Calculated properties

formula, case, functional, remark, result
an isolated pair of neutral O and Ag atoms, "lowest electronic state found, spin-unrestricted", scalar-relativistic r²SCAN, -, expectation value of S² (1.8 Å apart) 0.77
isolated neutral I–Ba atom pair, lowest unrestricted SCF solution located, scalar-relativistic r²SCAN, -, expectation value of S² (2.4 Å apart) 0.75; expectation value of S² (2.6 Å apart) 0.75
isolated neutral Ne–Sb atom pair, lowest unrestricted SCF solution located, scalar-relativistic r²SCAN, -, expectation value of S² (1.8 Å apart) 0.76; expectation value of S² (2 Å apart) 3.75; expectation value of S² (2.2 Å apart) 3.75; expectation value of S² (2.4 Å apart) 3.75; expectation value of S² (2.6 Å apart) 3.75; expectation value of S² (2.8 Å apart) 3.75
isolated neutral Al–Ni atom pair, lowest unrestricted SCF solution located, scalar-relativistic r²SCAN, -, expectation value of S² (1.1 Å apart) 0.76; expectation value of S² (1.2 Å apart) 0.77; expectation value of S² (1.3 Å apart) 0.77; expectation value of S² (1.4 Å apart) 0.77; expectation value of S² (1.5 Å apart) 0.77; expectation value of S² (1.6 Å apart) 0.76
isolated neutral O–K atom pair, lowest unrestricted SCF solution located, scalar-relativistic r²SCAN, -, expectation value of S² (1.4 Å apart) 0.75; expectation value of S² (1.5 Å apart) 0.75; expectation value of S² (1.6 Å apart) 0.75; expectation value of S² (1.8 Å apart) 0.76
an isolated pair of neutral Li and Tc atoms, "lowest electronic state found, spin-unrestricted", scalar-relativistic r²SCAN, -, expectation value of S² (1.4 Å apart) 6.01; expectation value of S² (1.5 Å apart) 6.01; expectation value of S² (1.6 Å apart) 6.01; expectation value of S² (1.8 Å apart) 6.10; expectation value of S² (2 Å apart) 6.11; expectation value of S² (2.2 Å apart) 6.16
isolated neutral Ti–Ir atom pair, lowest unrestricted SCF solution located, scalar-relativistic r²SCAN, -, expectation value of S² (0.7 Å apart) 0.78; expectation value of S² (0.8 Å apart) 0.77; expectation value of S² (0.9 Å apart) 0.77; expectation value of S² (1 Å apart) 0.77; expectation value of S² (1.1 Å apart) 0.77; expectation value of S² (1.2 Å apart) 0.77
isolated neutral Kr–Nb atom pair, lowest unrestricted SCF solution located, scalar-relativistic r²SCAN, -, expectation value of S² (2.2 Å apart) 8.76; expectation value of S² (2.4 Å apart) 8.75; expectation value of S² (2.6 Å apart) 8.75; expectation value of S² (2.8 Å apart) 8.75
an isolated pair of neutral O and Au atoms, "lowest electronic state found, spin-unrestricted", scalar-relativistic r²SCAN, -, expectation value of S² (1.8 Å apart) 0.76
isolated neutral Ar–Kr atom pair, lowest unrestricted SCF solution located, scalar-relativistic r²SCAN, -, expectation value of S² (1.1 Å apart) 2.00; expectation value of S² (1.2 Å apart) 0.00; expectation value of S² (1.3 Å apart) 0.00; expectation value of S² (1.4 Å apart) 2.00; expectation value of S² (1.5 Å apart) 0.00; expectation value of S² (1.6 Å apart) 0.00
an isolated pair of neutral Co and Xe atoms, "lowest electronic state found, spin-unrestricted", scalar-relativistic r²SCAN, -, expectation value of S² (2.2 Å apart) 3.76; expectation value of S² (2.4 Å apart) 3.76; expectation value of S² (2.6 Å apart) 3.76; expectation value of S² (2.8 Å apart) 3.76
an isolated pair of neutral Ca and Pd atoms, "lowest electronic state found, spin-unrestricted", scalar-relativistic r²SCAN, -, expectation value of S² (0.25 Å apart) 0.00; expectation value of S² (0.3 Å apart) 0.00; expectation value of S² (0.35 Å apart) 2.01; expectation value of S² (0.4 Å apart) 1.01; expectation value of S² (0.45 Å apart) 1.00; expectation value of S² (0.5 Å apart) 2.01
isolated neutral Cl–Ca atom pair, lowest unrestricted SCF solution located, scalar-relativistic r²SCAN, -, expectation value of S² (0.15 Å apart) 1.05; expectation value of S² (0.2 Å apart) 8.75; expectation value of S² (0.25 Å apart) 0.97; expectation value of S² (0.3 Å apart) 3.75; expectation value of S² (0.35 Å apart) 3.75; expectation value of S² (0.4 Å apart) 0.77
an isolated pair of neutral Zr atoms, "lowest electronic state found, spin-unrestricted", scalar-relativistic r²SCAN, the basis may hold a barely bound electron too tightly, expectation value of S² (0.35 Å apart) 1.00
an isolated pair of neutral Ne and Al atoms, "lowest electronic state found, spin-unrestricted", scalar-relativistic r²SCAN, -, expectation value of S² (0.9 Å apart) 0.77; expectation value of S² (1 Å apart) 0.77; expectation value of S² (1.1 Å apart) 0.77; expectation value of S² (1.2 Å apart) 0.77; expectation value of S² (1.3 Å apart) 0.77; expectation value of S² (1.4 Å apart) 0.77
an isolated pair of neutral Se and Br atoms, "lowest electronic state found, spin-unrestricted", scalar-relativistic r²SCAN, -, expectation value of S² (0.3 Å apart) 0.75; expectation value of S² (0.35 Å apart) 0.75; expectation value of S² (0.4 Å apart) 0.75; expectation value of S² (0.45 Å apart) 0.75; expectation value of S² (0.5 Å apart) 3.76; expectation value of S² (0.6 Å apart) 3.76
isolated neutral K–Xe atom pair, lowest unrestricted SCF solution located, scalar-relativistic r²SCAN, -, expectation value of S² (1.2 Å apart) 3.76; expectation value of S² (1.3 Å apart) 0.77; expectation value of S² (1.4 Å apart) 0.83; expectation value of S² (1.5 Å apart) 0.75; expectation value of S² (1.6 Å apart) 0.75; expectation value of S² (1.8 Å apart) 0.75
isolated neutral Mn–Se atom pair, lowest unrestricted SCF solution located, scalar-relativistic r²SCAN, -, expectation value of S² (2 Å apart) 8.85
isolated neutral N–Bi atom pair, lowest unrestricted SCF solution located, scalar-relativistic r²SCAN, -, expectation value of S² (1.1 Å apart) 0.00; expectation value of S² (1.2 Å apart) 0.00; expectation value of S² (1.3 Å apart) 0.00; expectation value of S² (1.4 Å apart) 0.00; expectation value of S² (1.5 Å apart) 0.00; expectation value of S² (1.6 Å apart) 0.00
an isolated pair of neutral Rb and Nb atoms, "lowest electronic state found, spin-unrestricted", scalar-relativistic r²SCAN, -, expectation value of S² (1.3 Å apart) 6.01; expectation value of S² (1.4 Å apart) 6.02; expectation value of S² (1.5 Å apart) 6.02; expectation value of S² (1.6 Å apart) 6.02; expectation value of S² (1.8 Å apart) 6.04; expectation value of S² (2 Å apart) 6.07
an isolated pair of neutral Ag and Au atoms, "lowest electronic state found, spin-unrestricted", scalar-relativistic r²SCAN, -, expectation value of S² (0.9 Å apart) 0.00; expectation value of S² (1 Å apart) 2.44; expectation value of S² (1.1 Å apart) 6.01; expectation value of S² (1.2 Å apart) 2.32; expectation value of S² (1.3 Å apart) 0.00; expectation value of S² (1.4 Å apart) 0.00
isolated neutral As–Hf atom pair, lowest unrestricted SCF solution located, scalar-relativistic r²SCAN, -, expectation value of S² (0.35 Å apart) 0.76; expectation value of S² (0.4 Å apart) 0.76; expectation value of S² (0.45 Å apart) 0.75; expectation value of S² (0.5 Å apart) 0.75; expectation value of S² (0.6 Å apart) 0.75; expectation value of S² (0.7 Å apart) 0.75
isolated neutral Co–Pt atom pair, lowest unrestricted SCF solution located, scalar-relativistic r²SCAN, -, expectation value of S² (0.35 Å apart) 0.75; expectation value of S² (0.4 Å apart) 0.76; expectation value of S² (0.45 Å apart) 0.76; expectation value of S² (0.5 Å apart) 0.76; expectation value of S² (0.6 Å apart) 1.11; expectation value of S² (0.7 Å apart) 3.76
an isolated pair of neutral Cr and Zr atoms, "lowest electronic state found, spin-unrestricted", scalar-relativistic r²SCAN, -, expectation value of S² (2 Å apart) 2.81